Simulation summary

When the W-Mn-Ga compound WMn2Ga (#225) is calculated with HSE06, the enthalpy of formation is 0.16 eV atom⁻¹.
We ran r²SCAN on In4NSbAs2 (Pm) and found that its enthalpy of formation is -0.12 eV atom⁻¹.
When the Ta-V-W-Ru compound TaV3WRu (#44) is calculated with PET-OMat-S (machine-learned potential), the enthalpy of formation is -0.18 eV atom⁻¹.
When Ta2HfSnSe8 (tantalum hafnium tin selenide) (#12) is calculated with rVV10, the enthalpy of formation is -0.73 eV atom⁻¹.
When MgHg3S2Se2 (#160) is calculated with r2SCAN+rVV10, the enthalpy of formation is -0.57 eV atom⁻¹.
We ran WC on SrPt2Zn3 (P6/mmm) (remark: doubtful: it includes the strain energy of another functional's geometry) and found that its enthalpy of formation is -0.59 eV atom⁻¹.
We ran r2SCAN+D3(BJ)-ATM on TiZrS3Se (#8) and found that its enthalpy of formation is -1.64 eV atom⁻¹.
We ran PBEsol on the Hf-Ta-Cu compound Hf2TaCu (#123) and found that its enthalpy of formation is -0.01 eV atom⁻¹.
We ran MS2 on Cs2CdSnI6 (cesium cadmium tin iodide) (#225) (remark: doubtful: it includes the strain energy of another functional's geometry) and found that its enthalpy of formation is -1.11 eV atom⁻¹.
We ran r²SCAN on Sc2In3GaN6 (scandium indium gallium nitride) (#12) and found that its enthalpy of formation is -0.68 eV atom⁻¹.
When KICl2 (#194) is calculated with MACE-MPA-0 (machine-learned potential), the enthalpy of formation is -1.26 eV atom⁻¹.
When SrCa2O3 (strontium calcium oxide) (#164) is calculated with r2SCAN+rVV10, the enthalpy of formation is -3.18 eV atom⁻¹.
In experiments on NiSi (Pnma), the formation enthalpy is -89.6 kJ/mol, or -0.464 eV/atom (298 K). We ran LAK on NiSi (nickel silicide) (#129) and found that its enthalpy of formation is -0.29 eV atom⁻¹.
When the W-Ir-Ti-Al compound WIrTiAl (#216) is calculated with HSE06, the enthalpy of formation is -0.32 eV atom⁻¹.
When CdMg2S3 (cadmium magnesium sulfide) (#9) is calculated with PBEsol, the enthalpy of formation is -1.16 eV atom⁻¹.
We ran r²SCAN on the Pd-Al compound PdAl2 (#225) and found that its enthalpy of formation is -0.64 eV atom⁻¹.
When LaAgSi (lanthanum silver silicide) (#119) is calculated with vdW-DF2, the enthalpy of formation is -0.44 eV atom⁻¹.
When ZrNbSi2Sb2 (#99) is calculated with rev-vdW-DF2, the enthalpy of formation is -0.53 eV atom⁻¹.
When CaNiCu4 (P-6m2) is calculated with SevenNet-0 (machine-learned potential), the enthalpy of formation is -0.13 eV atom⁻¹.
When the Ba-Pt compound Ba2Pt3 (#166) is calculated with r2SCAN+SOC, the enthalpy of formation is -0.74 eV atom⁻¹.
When the Au-In compound Au3In (#221) is calculated with RPA@r2SCAN, the enthalpy of formation is -0.13 eV atom⁻¹.
We ran PET-OMat-S (machine-learned potential) on Ta2WMoP4 (tantalum tungsten molybdenum phosphide) (#38) and found that its enthalpy of formation is -0.72 eV atom⁻¹.
When Sn2Si2CGe3 (#25) is calculated with HSE06, the enthalpy of formation is 0.39 eV atom⁻¹.
We ran MACE-MPA-0 (machine-learned potential) on Cu3C (P6322) and found that its enthalpy of formation is 0.53 eV atom⁻¹.
We ran r²SCAN on AuAlS2 (I-42d) and found that its enthalpy of formation is -0.73 eV atom⁻¹.
We ran vdW-DF2 on GeV2S4Se2 (#164) and found that its enthalpy of formation is -0.61 eV atom⁻¹.
When InGa4P4Sb (#160) is calculated with HSE06, the enthalpy of formation is -0.38 eV atom⁻¹.
When Fe5CoTe6 (R-3) is calculated with PBEsol (remark: doubtful), the enthalpy of formation is -0.01 eV atom⁻¹.
We ran BEEF-vdW on HfNbSi (hafnium niobium silicide) (#46) and found that its enthalpy of formation is -0.67 eV atom⁻¹.
When Li2HfCl6 (lithium hafnium chloride) (#148) is calculated with r2SCAN+D3(BJ), the enthalpy of formation is -2.18 eV atom⁻¹.
We ran HSE06 on HfNbRuZn (I4/mmm) and found that its enthalpy of formation is -0.30 eV atom⁻¹.
We ran LDA on NaRhBr6 (R-3) (remark: doubtful: it includes the strain energy of another functional's geometry) and found that its enthalpy of formation is -0.81 eV atom⁻¹.